Calculated properties

When V4Ga2GeC [P-3m1, no. 164] is calculated with SevenNet-l3i5 (machine-learned potential), the elastic stiffness coefficient c44 is 48.70 GPa, the VRH Poisson's ratio is 0.378, the polycrystalline longitudinal sound velocity is 5.813 km s⁻¹, the polycrystalline transverse sound velocity is 2.574 km s⁻¹ and the θ_D from the mean sound velocity is 364.4 K.
We ran PET-OMat-S (machine-learned potential) on SrLuFe2O5 [P4/mmm] and found that its elastic stiffness coefficient c44 is 48.13 GPa, its VRH Poisson's ratio is 0.287, its polycrystalline longitudinal sound velocity is 5.460 km s⁻¹, its polycrystalline transverse sound velocity is 2.982 km s⁻¹ and its θ_D from the mean sound velocity is 425.6 K.
When Mo3Au2 [I4/mmm] is calculated with PET-MAD-S 1.6 (machine-learned potential), the elastic stiffness coefficient c44 is 78.88 GPa and the VRH Poisson's ratio is 0.349.
When CoNiAl [I4mm, no. 107] is calculated with MACE-MPA-0 (machine-learned potential), the elastic stiffness coefficient c44 is 129.7 GPa, the VRH Poisson's ratio is 0.316, the polycrystalline longitudinal sound velocity is 5.993 km s⁻¹, the polycrystalline transverse sound velocity is 3.108 km s⁻¹ and the θ_D from the mean sound velocity is 458.2 K.
When lutetium scandium oxide (LuScO3) [R3c, no. 161] is calculated with PBEsol, the elastic stiffness coefficient c44 is 80.86 GPa, the ω_max(Γ) of the simulation cell is 632.2 cm^-1, the VRH Poisson's ratio is 0.298, the polycrystalline longitudinal sound velocity is 6.150 km s⁻¹, the polycrystalline transverse sound velocity is 3.298 km s⁻¹ and the θ_D from the mean sound velocity is 474.2 K.
When FePtAuCu [I-4m2, no. 119] is calculated with MACE-MPA-0 (machine-learned potential), the elastic stiffness coefficient c44 is 86.27 GPa, the VRH Poisson's ratio is 0.350, the polycrystalline longitudinal sound velocity is 4.124 km s⁻¹, the polycrystalline transverse sound velocity is 1.982 km s⁻¹ and the θ_D from the mean sound velocity is 272.3 K.
When CaAl2As2 [P6_3/mmc, no. 194] is calculated with PET-OMat-S (machine-learned potential), the elastic stiffness coefficient c44 is 38.88 GPa, the VRH Poisson's ratio is 0.209, the polycrystalline longitudinal sound velocity is 5.740 km s⁻¹, the polycrystalline transverse sound velocity is 3.480 km s⁻¹ and the θ_D from the mean sound velocity is 398.6 K.
When Fe7Co2 [P-3m1, no. 164] is calculated with PET-OMat-S (machine-learned potential), the elastic stiffness coefficient c44 is 79.99 GPa, the VRH Poisson's ratio is 0.278, the polycrystalline longitudinal sound velocity is 5.970 km s⁻¹, the polycrystalline transverse sound velocity is 3.308 km s⁻¹ and the θ_D from the mean sound velocity is 486.1 K.
We ran MACE-MPA-0 (machine-learned potential) on Fe3Ir [P6_3/mmc, no. 194] and found that its elastic stiffness coefficient c44 is 37.84 GPa, its VRH Poisson's ratio is 0.277, its polycrystalline longitudinal sound velocity is 3.095 km s⁻¹, its polycrystalline transverse sound velocity is 1.719 km s⁻¹ and its θ_D from the mean sound velocity is 245.9 K.
We ran PET-OMat-S (machine-learned potential) on Fe2InS2 [I4/mmm, no. 139] and found that its elastic stiffness coefficient c44 is 5.71 GPa and its VRH Poisson's ratio is 0.350.
When MnCo2 [Fd-3m] is calculated with r2SCAN, the elastic stiffness coefficient c44 is 67.29 GPa, the highest spin magnetic moment among all atomic sites is 3.783 μB, the VRH Poisson's ratio is 0.395, the polycrystalline longitudinal sound velocity is 5.247 km s⁻¹, the polycrystalline transverse sound velocity is 2.189 km s⁻¹ and the θ_D from the mean sound velocity is 320.1 K.
When In2AlP2As [P3m1] is calculated with GFN1-xTB (tight binding), the elastic stiffness coefficient c44 is 18.87 GPa, the VRH Poisson's ratio is 0.340, the Vickers hardness (empirical model) is 3.379 GPa, the polycrystalline longitudinal sound velocity is 4.579 km s⁻¹, the polycrystalline transverse sound velocity is 2.256 km s⁻¹ and the θ_D from the mean sound velocity is 258.7 K.
When IrAgCu2Co4 [P3m1, no. 156] is calculated with MACE-MPA-0 (machine-learned potential), the elastic stiffness coefficient c44 is 34.24 GPa, the VRH Poisson's ratio is 0.362, the polycrystalline longitudinal sound velocity is 4.450 km s⁻¹, the polycrystalline transverse sound velocity is 2.070 km s⁻¹ and the θ_D from the mean sound velocity is 292.0 K.
We ran PET-OMat-S (machine-learned potential) on PbZnSe2 [P4/mmm, no. 123] and found that its elastic stiffness coefficient c44 is 17.26 GPa, its VRH Poisson's ratio is 0.285, its polycrystalline longitudinal sound velocity is 3.427 km s⁻¹, its polycrystalline transverse sound velocity is 1.878 km s⁻¹ and its θ_D from the mean sound velocity is 212.1 K.
We ran r2SCAN on BeMnO2 [I-42d, no. 122] (on the lattice of BeCdO2) and found that its elastic stiffness coefficient c44 is 91.65 GPa, its highest spin magnetic moment among all atomic sites is 4.495 μB, its VRH Poisson's ratio is 0.268, its polycrystalline longitudinal sound velocity is 7.141 km s⁻¹, its polycrystalline transverse sound velocity is 4.018 km s⁻¹ and its θ_D from the mean sound velocity is 608.9 K.
We ran PET-OMat-S (machine-learned potential) on Cu2FeAlO4 [P-3m1, no. 164] and found that its elastic stiffness coefficient c44 is 30.55 GPa, its VRH Poisson's ratio is 0.286, its polycrystalline longitudinal sound velocity is 6.672 km s⁻¹, its polycrystalline transverse sound velocity is 3.652 km s⁻¹ and its θ_D from the mean sound velocity is 554.5 K.